the reaction BCl3* → BCl2* + Cl* on Ru(0001)
functional: rev-vdW-DF2
remark: not checked against measurements
ΔrE for separately adsorbed species: -0.96 eV

TiO₂ with a rutile-type crystal structure, (101) film clamped to the lattice of MoO2, space group P1, the ideal rutile cell's axes, single domain at 0 K and fixed strain
functional: GGA-PBEsol
remark: the same calculation in r2SCAN+rVV10 missed its lab check; r2SCAN+rVV10 missed a lab check of how strain shifts anatase's soft mode; undoped rutile TiO2 comes out much too soft
out-of-plane induced polarization at 1 MV/cm (softer sense): 12.25 μC cm⁻²
electrostatic energy density stored at 1 MV/cm in the dielectrically softer direction along the film normal: 6.19 J/cm³

*IrF₅ + *AlH₃F → *IrHF₅ + *AlH₂F on the mixed Al/Ir-terminated IrAl(110) surface
functional: optB88-vdW//rev-vdW-DF2
remark: the same calculation in rev-vdW-DF2 missed its lab check; only an estimate, as no saddle converged
activation barrier with respect to the separately adsorbed reactants: 1.01 eV

rutile TiO2, (111) film strained 50% of the way to the lattice of RuO2, space group C2/m, the ideal rutile cell's axes a ≤ b, single domain at 0 K and fixed strain
functional: GGA-PBEsol
remark: the same calculation in r2SCAN+rVV10 missed its lab check; undoped rutile TiO2 comes out much too soft
orientationally averaged static dielectric constant: 300
static relative permittivity along the film normal: 381
total (electronic + ionic) dielectric constant along a: 174
static dielectric constant along b: 174
c-axis static κ: 550